* FeAl3 (P42/mnm): hybrid DFT (HSE06) computed E_gap 0.7 eV